DFT results

[ωB97M-V/SMD//B3LYP-D4] Si-O bond cleavage of cluster SiH₂(GeH₃)-OH (modelling SiGe) by aqueous OH⁻, 3 extra explicit H2O, [etchant] = 1 M, associative pathway (remark: this method missed its lab check): ΔG‡ component at 25 °C from the electronic energy in vacuum = 37.1 kJ mol⁻¹, implicit solvation term in ΔG‡ (25 °C) = 9.1 kJ mol⁻¹, zero-point vibrational energy (ZPVE) contribution to the Gibbs energy of activation at 25 °C = -0.3 kJ mol⁻¹, thermal enthalpy contribution to the Gibbs free energy of activation at 25 °C = -6.2 kJ mol⁻¹, entropic component of the activation free energy (−TΔS, 25 °C) = 16.0 kJ mol⁻¹
[ωB97M-V/SMD//B3LYP-D4] aqueous-phase oxidation of Si(OH)F-Si at its Si-Si bond (edge site, H-passivated Si10 cluster, (100) model) by H₂O₂ with HF, multi-step oxidation pathway, 3 extra explicit waters, 1 mol L⁻¹ pre-associated etchant (remark: this method missed its lab check): ΔG‡ component at 25 °C from the electronic energy in vacuum = -2.3 kJ mol⁻¹, implicit solvation term in ΔG‡ (25 °C) = 9.8 kJ mol⁻¹, zero-point vibrational energy (ZPVE) contribution to the Gibbs energy of activation at 25 °C = -1.0 kJ mol⁻¹, thermal enthalpy contribution to the Gibbs free energy of activation at 25 °C = -1.3 kJ mol⁻¹, entropic component of the activation free energy (−TΔS, 25 °C) = 58.1 kJ mol⁻¹
[ωB97M-V/SMD//B3LYP-D4] breaking of the Si-O bond of SiF₂-O in ring SiF₂O(SiH₂O) (strained SiO₂ cluster) by water, with H₃PO₄ assisting, in aqueous solution, 3 extra explicit H2O, [etchant] = 1 M, associative pathway (remark: this method missed its lab check; rough, as its top isn't a saddle): ΔG‡ component at 25 °C from the electronic energy in vacuum = -73.9 kJ mol⁻¹, implicit solvation term in ΔG‡ (25 °C) = 48.5 kJ mol⁻¹, zero-point vibrational energy (ZPVE) contribution to the Gibbs energy of activation at 25 °C = 4.8 kJ mol⁻¹, thermal enthalpy contribution to the Gibbs free energy of activation at 25 °C = 3.0 kJ mol⁻¹, entropic component of the activation free energy (−TΔS, 25 °C) = 47.4 kJ mol⁻¹
[ωB97M-V/SMD//B3LYP-D4] the aqueous cleavage of the Ge-H bond of GeH3-H by HF2⁻ with NH4⁺, 3 further explicit waters, etchant at 1 mol/L, its parts already together, direct path with no adduct (remark: this method missed its lab check; ωB97M-V's barriers for Ge and SiGe are far above those from measured etch rates): ΔG‡ component at 25 °C from the electronic energy in vacuum = 77.9 kJ mol⁻¹, implicit solvation term in ΔG‡ (25 °C) = 9.3 kJ mol⁻¹, zero-point vibrational energy (ZPVE) contribution to the Gibbs energy of activation at 25 °C = 0.1 kJ mol⁻¹, thermal enthalpy contribution to the Gibbs free energy of activation at 25 °C = 0.6 kJ mol⁻¹, entropic component of the activation free energy (−TΔS, 25 °C) = 39.6 kJ mol⁻¹
[ωB97M-V/SMD//B3LYP-D4] the aqueous cleavage of the Si-N bond of Si(NH2)3-NH2 (a cluster model of silicon nitride) by H3PO4, 6 further explicit waters, etchant at 1 mol/L, associative path (remark: this method missed its lab check; ωB97M-V's Si-N barriers are far below those from measured etch rates): ΔG‡ component at 25 °C from the electronic energy in vacuum = 37.3 kJ mol⁻¹, implicit solvation term in ΔG‡ (25 °C) = 27.1 kJ mol⁻¹, zero-point vibrational energy (ZPVE) contribution to the Gibbs energy of activation at 25 °C = -18.2 kJ mol⁻¹, thermal enthalpy contribution to the Gibbs free energy of activation at 25 °C = 5.5 kJ mol⁻¹, entropic component of the activation free energy (−TΔS, 25 °C) = -11.1 kJ mol⁻¹
[ωB97M-V/SMD//B3LYP-D4] neutral aqueous hydrolysis of GeH₂(SiH₃)–OH (a cluster mimicking SiGe) at the Ge–O bond, associative route in pure H₂O, 3 explicit waters in addition to the reactants (remark: this method missed its lab check): ΔG‡ component at 25 °C from the electronic energy in vacuum = 81.8 kJ mol⁻¹, implicit solvation term in ΔG‡ (25 °C) = -19.4 kJ mol⁻¹, zero-point vibrational energy (ZPVE) contribution to the Gibbs energy of activation at 25 °C = 0.5 kJ mol⁻¹, thermal enthalpy contribution to the Gibbs free energy of activation at 25 °C = -0.4 kJ mol⁻¹, entropic component of the activation free energy (−TΔS, 25 °C) = 41.9 kJ mol⁻¹
[ωB97M-V/SMD//B3LYP-D4] neutral aqueous hydrolysis of Al(OH)F(H₂O)–NHAl(OH)₂(H₂O) (a cluster mimicking AlN) at the Al–N bond, neat H₂O, hydrolytic route, 3 added explicit H₂O (remark: this method missed its lab check; the metal has fewer neighbors than in many solids, so may react far more easily than its film; the metal may hold too few waters; ωB97M-V's barriers on metals are below measured ones; forms with a further bridge, which can be much lower, were left out): ΔG‡ component at 25 °C from the electronic energy in vacuum = 68.8 kJ mol⁻¹, implicit solvation term in ΔG‡ (25 °C) = -8.3 kJ mol⁻¹, zero-point vibrational energy (ZPVE) contribution to the Gibbs energy of activation at 25 °C = -9.4 kJ mol⁻¹, thermal enthalpy contribution to the Gibbs free energy of activation at 25 °C = -2.5 kJ mol⁻¹, entropic component of the activation free energy (−TΔS, 25 °C) = 4.8 kJ mol⁻¹
[ωB97M-V/SMD//B3LYP-D4] wet-etch step in which water cleaves the Sn-O bond of SnF₃-OSi(OH)₃ (cluster model of Sn silicate), neat H₂O, hydrolytic route, 3 added explicit H₂O (remark: this method missed its lab check; the metal has fewer neighbors than in many solids, so may react far more easily than its film; the metal may hold too few waters; ωB97M-V's barriers on metals are below measured ones; forms with a further bridge, which can be much lower, were left out): ΔG‡ component at 25 °C from the electronic energy in vacuum = 27.9 kJ mol⁻¹, implicit solvation term in ΔG‡ (25 °C) = 33.8 kJ mol⁻¹, zero-point vibrational energy (ZPVE) contribution to the Gibbs energy of activation at 25 °C = -1.0 kJ mol⁻¹, thermal enthalpy contribution to the Gibbs free energy of activation at 25 °C = 0.1 kJ mol⁻¹, entropic component of the activation free energy (−TΔS, 25 °C) = 0.5 kJ mol⁻¹
[ωB97M-V/SMD//B3LYP-D4] Si–N bond scission by aqueous HF/H₃PO₄ in the SiN_x model cluster Si(OH)₂F-NHSiH₃, associative route in 1 M pre-associated etchant with 3 extra explicit solvent waters (remark: this method missed its lab check; ωB97M-V's Si-N barriers are far below those from measured etch rates): ΔG‡ component at 25 °C from the electronic energy in vacuum = -73.7 kJ mol⁻¹, implicit solvation term in ΔG‡ (25 °C) = 40.8 kJ mol⁻¹, zero-point vibrational energy (ZPVE) contribution to the Gibbs energy of activation at 25 °C = 21.2 kJ mol⁻¹, thermal enthalpy contribution to the Gibbs free energy of activation at 25 °C = -6.3 kJ mol⁻¹, entropic component of the activation free energy (−TΔS, 25 °C) = 68.6 kJ mol⁻¹
[ωB97M-V/SMD//B3LYP-D4] OH⁻-induced Si–H bond rupture in Si(SiH₃)₃-H (a molecular model of silicon) in aqueous media, 1 additional explicit water molecule(s), etchant 1 mol/L, associative pathway (remark: this method missed its lab check; with so few waters the barrier may be far off): ΔG‡ component at 25 °C from the electronic energy in vacuum = -120.1 kJ mol⁻¹, implicit solvation term in ΔG‡ (25 °C) = 127.2 kJ mol⁻¹, zero-point vibrational energy (ZPVE) contribution to the Gibbs energy of activation at 25 °C = 0.5 kJ mol⁻¹, thermal enthalpy contribution to the Gibbs free energy of activation at 25 °C = -0.1 kJ mol⁻¹, entropic component of the activation free energy (−TΔS, 25 °C) = 42.3 kJ mol⁻¹
[ωB97M-V/SMD//B3LYP-D4] Si–Si bond cleavage in SiF₃-Si(SiH₃)₂GeH₃ (SiGe cluster model) by H2O in aqueous solution, associative route in pure H₂O, 3 explicit waters in addition to the reactants (remark: this method missed its lab check): ΔG‡ component at 25 °C from the electronic energy in vacuum = 89.7 kJ mol⁻¹, implicit solvation term in ΔG‡ (25 °C) = -65.9 kJ mol⁻¹, zero-point vibrational energy (ZPVE) contribution to the Gibbs energy of activation at 25 °C = 3.4 kJ mol⁻¹, thermal enthalpy contribution to the Gibbs free energy of activation at 25 °C = -1.2 kJ mol⁻¹, entropic component of the activation free energy (−TΔS, 25 °C) = 46.4 kJ mol⁻¹
[ωB97M-V/SMD//B3LYP-D4] the aqueous cleavage of the Si-O bond of SiF3-OGe(OH)3 (a cluster model of SiGe's oxide) by H3PO4, 3 further explicit waters, etchant at 1 mol/L, associative path (remark: this method missed its lab check): ΔG‡ component at 25 °C from the electronic energy in vacuum = 21.4 kJ mol⁻¹, implicit solvation term in ΔG‡ (25 °C) = 11.6 kJ mol⁻¹, zero-point vibrational energy (ZPVE) contribution to the Gibbs energy of activation at 25 °C = 3.6 kJ mol⁻¹, thermal enthalpy contribution to the Gibbs free energy of activation at 25 °C = -3.8 kJ mol⁻¹, entropic component of the activation free energy (−TΔS, 25 °C) = 6.8 kJ mol⁻¹
[ωB97M-V/SMD//B3LYP-D4] oxidation of the Ge–Si bond in GeH₂(SiH₃)-SiH₃ (a cluster model of SiGe) by aqueous H₂O₂ in the presence of H₃O⁺, 3 more explicit waters, c(etchant) = 1 mol/L, etchant preassembled, oxidation in one step (remark: this method missed its lab check; ωB97M-V's barriers for Ge and SiGe are far above those from measured etch rates): ΔG‡ component at 25 °C from the electronic energy in vacuum = 113.2 kJ mol⁻¹, implicit solvation term in ΔG‡ (25 °C) = -35.3 kJ mol⁻¹, zero-point vibrational energy (ZPVE) contribution to the Gibbs energy of activation at 25 °C = 1.1 kJ mol⁻¹, thermal enthalpy contribution to the Gibbs free energy of activation at 25 °C = -0.6 kJ mol⁻¹, entropic component of the activation free energy (−TΔS, 25 °C) = 52.1 kJ mol⁻¹
[ωB97M-V/SMD//B3LYP-D4] aqueous cleavage of the Si-O bond of Si(OH)2-O in the ring Si(OH)2O(SiH2O)3 (a cluster model of SiO2) by F⁻ with NH4⁺, associative route in 1 M pre-associated etchant with 3 extra explicit solvent waters (remark: this method missed its lab check): ΔG‡ component at 25 °C from the electronic energy in vacuum = -52.4 kJ mol⁻¹, implicit solvation term in ΔG‡ (25 °C) = 32.7 kJ mol⁻¹, zero-point vibrational energy (ZPVE) contribution to the Gibbs energy of activation at 25 °C = 16.1 kJ mol⁻¹, thermal enthalpy contribution to the Gibbs free energy of activation at 25 °C = -4.4 kJ mol⁻¹, entropic component of the activation free energy (−TΔS, 25 °C) = 67.5 kJ mol⁻¹
[ωB97M-V/SMD//B3LYP-D4] neutral aqueous hydrolysis of Si(OH)₂F–OSiH₃ (a cluster mimicking SiO₂) at the Si–O bond, 1 M etchant, no further explicit water, associative path (remark: this method missed its lab check): ΔG‡ component at 25 °C from the electronic energy in vacuum = 87.8 kJ mol⁻¹, implicit solvation term in ΔG‡ (25 °C) = 5.0 kJ mol⁻¹, zero-point vibrational energy (ZPVE) contribution to the Gibbs energy of activation at 25 °C = 3.5 kJ mol⁻¹, thermal enthalpy contribution to the Gibbs free energy of activation at 25 °C = -5.7 kJ mol⁻¹, entropic component of the activation free energy (−TΔS, 25 °C) = 35.1 kJ mol⁻¹
[ωB97M-V/SMD//B3LYP-D4] Si–Si oxidation reaction between the HO₂⁻ anion and the Si(OH)₃–SiH(SiH₃)₂ molecular cluster model of silicon in water, stepwise oxidation mechanism, 3 additional explicit waters, etchant concentration 1 mol/L (remark: this method missed its lab check): ΔG‡ component at 25 °C from the electronic energy in vacuum = -0.5 kJ mol⁻¹, implicit solvation term in ΔG‡ (25 °C) = 31.3 kJ mol⁻¹, zero-point vibrational energy (ZPVE) contribution to the Gibbs energy of activation at 25 °C = -1.4 kJ mol⁻¹, thermal enthalpy contribution to the Gibbs free energy of activation at 25 °C = -3.0 kJ mol⁻¹, entropic component of the activation free energy (−TΔS, 25 °C) = 8.9 kJ mol⁻¹
[ωB97M-V/SMD//B3LYP-D4] aqueous-phase oxidation of SiH₂-Si at its Si-Si bond (edge site, H-passivated Si10 cluster, (100) model) by H₂O₂ with HCl, 3 more explicit waters, c(etchant) = 1 mol/L, etchant preassembled, oxidation in one step (remark: this method missed its lab check): ΔG‡ component at 25 °C from the electronic energy in vacuum = 113.1 kJ mol⁻¹, implicit solvation term in ΔG‡ (25 °C) = -36.8 kJ mol⁻¹, zero-point vibrational energy (ZPVE) contribution to the Gibbs energy of activation at 25 °C = -1.8 kJ mol⁻¹, thermal enthalpy contribution to the Gibbs free energy of activation at 25 °C = 0.5 kJ mol⁻¹, entropic component of the activation free energy (−TΔS, 25 °C) = 55.5 kJ mol⁻¹
[ωB97M-V/SMD//B3LYP-D4] the aqueous cleavage of the Si-O bond of Si(CH3)3-OH (a cluster model of a low-k organosilicate) by water (helped by H3PO4), 3 further explicit waters, etchant at 1 mol/L, associative path (remark: this method missed its lab check): ΔG‡ component at 25 °C from the electronic energy in vacuum = -0.8 kJ mol⁻¹, implicit solvation term in ΔG‡ (25 °C) = 16.2 kJ mol⁻¹, zero-point vibrational energy (ZPVE) contribution to the Gibbs energy of activation at 25 °C = 9.1 kJ mol⁻¹, thermal enthalpy contribution to the Gibbs free energy of activation at 25 °C = 0.0 kJ mol⁻¹, entropic component of the activation free energy (−TΔS, 25 °C) = 52.2 kJ mol⁻¹
[ωB97M-V/SMD//B3LYP-D4] Si–N bond cleavage in Si(NH₂)₂F-N(SiH₃)₂ (a silicon nitride cluster model) by OH⁻ with N(CH₃)₄⁺ in aqueous solution, associative route in 1 M pre-associated etchant with 3 extra explicit solvent waters (remark: this method missed its lab check; ωB97M-V's Si-N barriers are far below those from measured etch rates): ΔG‡ component at 25 °C from the electronic energy in vacuum = 83.8 kJ mol⁻¹, implicit solvation term in ΔG‡ (25 °C) = -20.9 kJ mol⁻¹, zero-point vibrational energy (ZPVE) contribution to the Gibbs energy of activation at 25 °C = -6.8 kJ mol⁻¹, thermal enthalpy contribution to the Gibbs free energy of activation at 25 °C = 1.4 kJ mol⁻¹, entropic component of the activation free energy (−TΔS, 25 °C) = -3.4 kJ mol⁻¹
[ωB97M-V/SMD//B3LYP-D4] cleavage of the W–O bond by H₂SO₄ in water for the WO₂(OH)-OWO₂OH cluster model of WO₃, microsolvated by 3 additional H2O, c(preassociated etchant) = 1 mol/L, entering ligand first adds to the metal center (remark: this method missed its lab check; the metal has fewer neighbors than in many solids, so may react far more easily than its film; the metal may hold too few waters; ωB97M-V's barriers on metals are below measured ones; forms with a further bridge, which can be much lower, were left out): ΔG‡ component at 25 °C from the electronic energy in vacuum = 23.0 kJ mol⁻¹, implicit solvation term in ΔG‡ (25 °C) = 18.9 kJ mol⁻¹, zero-point vibrational energy (ZPVE) contribution to the Gibbs energy of activation at 25 °C = -5.1 kJ mol⁻¹, thermal enthalpy contribution to the Gibbs free energy of activation at 25 °C = -0.7 kJ mol⁻¹, entropic component of the activation free energy (−TΔS, 25 °C) = 0.3 kJ mol⁻¹
[ωB97M-V/SMD//B3LYP-D4] the aqueous cleavage of the Ti-N bond of Ti(OH)3-NHTi(OH)3 (a cluster model of the oxidised surface of a nitride of Ti) by F⁻, 3 further explicit waters, etchant at 1 mol/L, a path on which the metal first binds the new group (remark: this method missed its lab check; the metal has fewer neighbors than in many solids, so may react far more easily than its film; the metal may hold too few waters; ωB97M-V's barriers on metals are below measured ones; forms with a further bridge, which can be much lower, were left out): ΔG‡ component at 25 °C from the electronic energy in vacuum = 18.4 kJ mol⁻¹, implicit solvation term in ΔG‡ (25 °C) = 16.9 kJ mol⁻¹, zero-point vibrational energy (ZPVE) contribution to the Gibbs energy of activation at 25 °C = -9.8 kJ mol⁻¹, thermal enthalpy contribution to the Gibbs free energy of activation at 25 °C = -0.1 kJ mol⁻¹, entropic component of the activation free energy (−TΔS, 25 °C) = -0.6 kJ mol⁻¹
[ωB97M-V/SMD//B3LYP-D4] the aqueous cleavage of the Hf-O bond of Hf(OSiH3)2(OH)-OSiH3 (a cluster model of a silicate of Hf) by HF, 3 further explicit waters, etchant at 1 mol/L, a path on which the metal first binds the new group (remark: this method missed its lab check; the metal has fewer neighbors than in many solids, so may react far more easily than its film; the metal may hold too few waters; ωB97M-V's barriers on metals are below measured ones; forms with a further bridge, which can be much lower, were left out): ΔG‡ component at 25 °C from the electronic energy in vacuum = 64.6 kJ mol⁻¹, implicit solvation term in ΔG‡ (25 °C) = -8.3 kJ mol⁻¹, zero-point vibrational energy (ZPVE) contribution to the Gibbs energy of activation at 25 °C = -2.2 kJ mol⁻¹, thermal enthalpy contribution to the Gibbs free energy of activation at 25 °C = -2.5 kJ mol⁻¹, entropic component of the activation free energy (−TΔS, 25 °C) = 8.8 kJ mol⁻¹
[ωB97M-V/SMD//B3LYP-D4] wet-etch reaction in which liquid water breaks the Si-Si bond of silicon modeled as a SiF₃-SiH₂F cluster, associative route in pure H₂O, 3 explicit waters in addition to the reactants (remark: this method missed its lab check): ΔG‡ component at 25 °C from the electronic energy in vacuum = 76.5 kJ mol⁻¹, implicit solvation term in ΔG‡ (25 °C) = -43.2 kJ mol⁻¹, zero-point vibrational energy (ZPVE) contribution to the Gibbs energy of activation at 25 °C = 1.9 kJ mol⁻¹, thermal enthalpy contribution to the Gibbs free energy of activation at 25 °C = -0.9 kJ mol⁻¹, entropic component of the activation free energy (−TΔS, 25 °C) = 45.5 kJ mol⁻¹
[ωB97M-V/SMD//B3LYP-D4] aqueous-phase scission of the silicon–germanium bond in Si(SiH₃)₂(OH)-GeH₃ (a molecular model for SiGe) by the OH⁻ ion, 3 extra explicit H2O, [etchant] = 1 M, associative pathway (remark: this method missed its lab check; ωB97M-V's barriers for Ge and SiGe are far above those from measured etch rates): ΔG‡ component at 25 °C from the electronic energy in vacuum = 69.2 kJ mol⁻¹, implicit solvation term in ΔG‡ (25 °C) = -19.0 kJ mol⁻¹, zero-point vibrational energy (ZPVE) contribution to the Gibbs energy of activation at 25 °C = -9.8 kJ mol⁻¹, thermal enthalpy contribution to the Gibbs free energy of activation at 25 °C = -4.2 kJ mol⁻¹, entropic component of the activation free energy (−TΔS, 25 °C) = 12.3 kJ mol⁻¹